We ran r2SCAN meta-GGA on LiAgMgCl4 [Imma, No. 74] and found that its electron density of states mass is 0.40 m_e, its effective density of conduction states at 300 K is 6.3e+18 per cm³, its distance to the next conduction band is 1.20 eV, its hole mass is 2.1 m_e, its hole density of states mass is 3.1 m_e and its effective density of valence states at 300 K is 1.3e+20 per cm³. When Y3PdAu2 [P4/mmm, No. 123] is calculated with r2SCAN meta-GGA, the width of hyperbolic range is 0.00 eV and the mean interband ε2 from 800 to 2500 nm is 22. We ran r2SCAN meta-GGA on Zr6ZnAs2 [P-62m, No. 189] and found that its shear modulus is 70.6 GPa, its Young's modulus is 178 GPa, its Poisson ratio is 0.26, its density is 7.01 g/cm³, its hydrostatic bulk modulus is 124 GPa and its universal anisotropy index is 0.13. When TiO(SO4) [Pnma] is calculated with r2SCAN shifted to the HSE06 gap, the refractive index at 589 nm (along a) is 1.85, the refractive index at 589 nm (along b) is 2.01 and the refractive index at 589 nm (along c) is 1.88. When GeSbTe3 [R3m, No. 160] is calculated with r2SCAN+rVV10, the computed band gap is 0.00 eV. When CeTh2O6 [P-3m1, No. 164] is calculated with r2SCAN meta-GGA, the energy above hull is 7 meV/atom, the cohesive energy is 7.68 eV/atom, the density is 9.07 g/cm³ and the formation energy with spin-orbit coupling is -4.029 eV/atom. We ran r2SCAN meta-GGA on Ta2Fe3Ge [P63/mmc, No. 194] and found that its field gradient Vzz (Ge) is -4.01 ×10²¹ V/m², its field gradient's asymmetry (Ge) is 0.00, its quadrupole coupling size (Ge) is 19.0 MHz and its highest NQR line (Ge) is 3.16 MHz. We ran r2SCAN+rVV10 on TlInAl2Cl8 [R-3, No. 148] and found that its electrons per atom (filled shells, Al 3p) is 1.5, its electrons per atom (filled shells, Cl 3p) is 5.4 and its band centre from the valence band top (filled shells, Cl 3p) is -2.30 eV. We ran r2SCAN meta-GGA on YGa4 [P21/m, No. 11] and found that its mean Bader basin volume (Y) is 17.0 Å³ and its mean Bader basin volume (Ga) is 20.3 Å³. When the 121Sb Mössbauer spectrum of Sr2Ni3AgSb4 [P-4m2] is calculated with r2SCAN meta-GGA, the mean isomer shift against InSb is 0.69 mm/s. When Rb2NaTlBr6 [P21/c] is calculated with r2SCAN+rVV10, the volume is 33.1 Å³/atom. When Ge2SiAs3 [C2/m, No. 12] is calculated with r2SCAN+rVV10, the electrons per atom (filled shells, Ge 4s) is 1.3, the band centre from the valence band top (filled shells, Ge 4s) is -9.32 eV, the electrons per atom (filled shells, Ge 4p) is 2.5, the electrons per atom (filled shells, Si 3p) is 2.5, the electrons per atom (filled shells, As 4s) is 1.7 and the band centre from the valence band top (filled shells, As 4s) is -10.69 eV. We ran r2SCAN+U+rVV10 on CsMnPuI6 [P312, No. 149] and found that its energy of formation is -1.27 eV/atom. We ran r2SCAN+rVV10 on C18H32CdN6O8 [C2, No. 5] and found that its gap slope with pressure is 3.5 meV/GPa, its computed gap slope with log volume is -0.05 eV, its computed least direct gap slope with log volume is -0.36 eV and its hydrostatic bulk modulus is 13.8 GPa. We ran r2SCAN meta-GGA on CaZnGa3 [I-4m2, No. 119] and found that its energy of formation is -0.44 eV/atom. We ran r2SCAN meta-GGA on BiIn2WO8 [Cmmm, No. 65] and found that its reflectance (450 nm) is 19 %, its reflectance (550 nm) is 16 %, its reflectance (633 nm) is 15 % and its reflectance (650 nm) is 14 %. When K4Nb8SiO18(PO4)4 [P-4m2, No. 115] is calculated with r2SCAN meta-GGA, the energy above hull is 0.0 meV/atom, the cohesive energy is 6.09 eV/atom and the density is 3.67 g/cm³. When RuPtP [F-43m] is calculated with r2SCAN meta-GGA, the energy of formation is -0.54 eV/atom. When C11H15BO3 [P-1, No. 2] is calculated with r2SCAN+rVV10, the electron density of states mass is 4.2 m_e, the effective density of conduction states at 300 K is 2.2e+20 per cm³, the distance to the next conduction band is 0.54 eV, the hole mass is 3.8 m_e, the hole density of states mass is 3.7 m_e and the effective density of valence states at 300 K is 1.8e+20 per cm³. When Th9PaO20 [P-1, No. 2] is calculated with r2SCAN meta-GGA, the other spins edge below the valence band top is 3.88 eV and the other spins edge above the conduction band bottom is 0.19 eV. We ran r2SCAN meta-GGA on K3Cu8Te2S4 [C2/m, No. 12] and found that its electrons per atom (filled shells, Te 5p) is 4.8, its band centre from the Fermi level (filled shells, Te 5p) is -3.46 eV, its electrons per atom (filled shells, S 3p) is 5.1 and its band centre from the Fermi level (filled shells, S 3p) is -3.82 eV. When Mg4AgGa3 [Pmma] is calculated with r2SCAN meta-GGA, the unscreened plasma energy of free electrons is 7.25 eV, the least unscreened plasma energy over polarisations is 6.85 eV, the lowest plasmon is 12.65 eV, the plasmonic quality −ε1/ε2 at 633 nm is 2.0, the sunlight absorbed by an opaque piece is 16 % and the daylight through a 10 nm film is 24 %. When YCuS2 [P212121, No. 19] is calculated with r2SCAN meta-GGA, the elastic constant (C11) is 111 GPa, the elastic constant (C12) is 60.8 GPa, the elastic constant (C13) is 66.9 GPa, the elastic constant (C22) is 112 GPa, the elastic constant (C23) is 55.0 GPa and the elastic constant (C33) is 128 GPa. We ran r2SCAN+rVV10 on K2Cd3SnP4 [Cm] and found that its electrons per atom (filled shells, Sn 5p) is 2.3, its electrons per atom (filled shells, P 3p) is 4.4 and its band centre from the Fermi level (filled shells, P 3p) is -2.32 eV. When YNiGa3 [I-4m2, No. 119] is calculated with r2SCAN meta-GGA, the states at the Fermi level per eV per atom of its element (Y 4d) is 0.70, the states at the Fermi level per eV per atom of its element (Ni 3d) is 0.69, the states at the Fermi level per eV per atom of its element (Ga 4s) is 0.022 and the states at the Fermi level per eV per atom of its element (Ga 4p) is 0.25. We ran r2SCAN meta-GGA on Mg2Rh3In3 [Immm, No. 71] and found that its mean Bader charge (Mg) is 1.51 e, its mean Bader charge (Rh) is -1.30 e and its mean Bader charge (In) is 0.29 e. We ran r2SCAN+U on MnSnSbO6 [C2/c, No. 15] and found that its electron mass (at 20° from [101]) is 0.55 m_e, its electron mass (at 10° from [10−1]) is 2.4 m_e and its electron mass (along b) is 3.3 m_e. We ran r2SCAN+U on FrNiAlF6 [Imma, No. 74] and found that its field gradient Vzz (Al) is 1.40 ×10²¹ V/m², its field gradient's asymmetry (Al) is 0.10, its quadrupole coupling size (Al) is 4.95 MHz and its highest NQR line (Al) is 1.48 MHz. We ran r2SCAN meta-GGA on Cu6ScO8Cl [Fm-3m] and found that its volume is 11.6 Å³/atom. When Mg8Pd2In [C2/m, No. 12] is calculated with r2SCAN meta-GGA, the mean Bader charge (Mg) is 1.34 e, the mean Bader charge (Pd) is -3.94 e and the mean Bader charge (In) is -2.83 e. When Nb4InSnC2 [P-6m2] is calculated with r2SCAN meta-GGA, the nearest neighbours (Nb–C) is 2.19 Å, the nearest neighbours (Nb–Sn) is 2.98 Å and the nearest neighbours (Nb–In) is 3.04 Å. When In2BrCl [Amm2] is calculated with r2SCAN+rVV10 shifted to the HSE06 gap, the refractive index at long wavelengths is 2.63, the electronic permittivity is 6.93, the refractive index at 589 nm is 3.04, the birefringence at long wavelengths is 0.314, the birefringence at 589 nm is 0.653 and the onset of direct absorption at 1 per μm is 1.85 eV.